Zr₂Ni₃AuAl₂ [P3m1] was studied in r2SCAN meta-GGA, where its 4d-projected electron count per Zr site in the occupied bands equals 3.1, its DOS-weighted average of E − EF over occupied Zr 4d states equals -2.47 eV, its 3d-projected electron count per Ni site in the occupied bands equals 8.8, its DOS-weighted average of E − EF over occupied Ni 3d states equals -2.11 eV, its 5d-projected electron count per Au site in the occupied bands equals 9.5 and its DOS-weighted average of E − EF over occupied Au 5d states equals -5.82 eV.

Within r2SCAN meta-GGA, AgNiSe₄ [P2/c] is found to have a formation energy of -0.12 eV per atom.